Simulation summary

LaCu2GaSn(100) [#129], 10.9 Å thick film / PBEsol+D3(BJ) (remark: doubtful: the cells may differ in a second way, such as a distortion that only some of them made, so their differences needn't come from the stated change) / work function φ 3.96 eV
MnNiCu2(100) [#119], 3.6 Å thick film / r²SCAN+rVV10 / work function φ 4.34 eV
FePt2Ni(100) [#119], 9.3 Å thick film / LDA / work function φ 5.36 eV
Nb2B3 [Cmcm], (001) surface, 6.2 Å film / vdW-DF-C09 / work function φ 4.26 eV
Ag4Zn5(100) [#139], 16.5 Å thick film / HSE / work function φ 4.05 eV
Ni2AuCu8, (001) film, about 11 Å thick (on the ordered crystal's own axes) / GGA-PBEsol / work function φ 4.56 eV
Ge3Te4 [R-3m], sheet, 2 layers / HSE / work function φ 4.94 eV
SrIrNiSb2(100) [#129], 9.1 Å thick film / GGA-PBEsol / work function φ 4.03 eV
Rh4PtGa5 [P4/mmm], (101) surface, 8.6 Å film / r²SCAN / work function φ 4.07 eV
Cu7Al3 [C2/m], (110) surface, 3.6 Å film / GGA-PBEsol (remark: doubtful: the cells may differ in a second way, such as a distortion that only some of them made, so their differences needn't come from the stated change) / work function φ 4.50 eV
BaSrPtSi(11-20) [#160], 6.4 Å thick film / r²SCAN / work function φ 2.61 eV
Ti2Pt3Zn2(0001) [#166], 6.6 Å thick film / r²SCAN+SOC / work function φ 4.50 eV
CoCu6(0001) [#166], 14.4 Å thick film / r²SCAN / work function φ 4.89 eV
YNi4Sn6(001) [#121], 13.9 Å thick film / LDA / work function φ 4.45 eV
YZr2Ga(001) [#63], 8.3 Å thick film / r²SCAN / work function φ 3.35 eV
ScSbTe [I4/mmm], (100) surface, 8.3 Å film / SCAN+rVV10 / work function φ 4.31 eV
MgLaAu2Zn2(11-20) [#164], 4.5 Å thick film / vdW-DF3-opt1 / work function φ 4.13 eV
Ba2Sr3Pd [Immm], (100) surface, 8.8 Å film / HSE / work function φ 2.47 eV
Co4Pt3(100) [#139], 5.3 Å thick film / r²SCAN (remark: doubtful: the cells may differ in a second way, such as a distortion that only some of them made, so their differences needn't come from the stated change) / work function φ 4.94 eV
TaWMo2 [P4/mmm], (110) surface, 9.0 Å film / LDA / work function φ 4.47 eV
Ti4WGe3(101) [#140], 4.5 Å thick film / optB88-vdW / work function φ 4.25 eV
Ir2Co(001) [#12], 12.0 Å thick film / GGA-PBEsol / work function φ 5.38 eV
Ag3SF2(010) [#71], 9.8 Å thick film / MS-B86bl / work function φ 4.96 eV
Au3Cu2(001) [#12], 13.4 Å thick film / optB88-vdW / work function φ 5.20 eV
SrIrIn2, (001)-oriented film, thickness ~8 Å, Cd replacing the outermost In atoms / GGA-PBEsol / work function φ 3.68 eV
BaIr4In6, (001)-oriented film, approximately 10 Å thick, indexed in the ordered unit cell, with Ga on the outermost In sites / GGA-PBEsol / work function φ 3.96 eV
Ag2CuInSe4(100) [#121], 14.2 Å thick film / r²SCAN+SOC / work function φ 5.61 eV
Ag5Cu(110) [#123], 8.1 Å thick film / r²SCAN / work function φ 4.25 eV
Sr2CuGe2O7(100) [#113], 12.4 Å thick film / SOGGA (remark: doubtful: the run may have ended in a false, metastable or unconverged electronic or spin state) / work function φ 4.33 eV
ScAgSn(10-10) [#186], 7.9 Å thick film / HSE / work function φ 4.37 eV
TaIrCo [P63/mmc], (10-10) surface, 3.7 Å film / HISS+SOC / work function φ 4.18 eV
Au3In5Sn, (010)-oriented film, approx. thickness: 14 Å, orientation: {110} (parent cubic basis), substitution: Sb for outermost In / GGA-PBEsol / work function φ 4.34 eV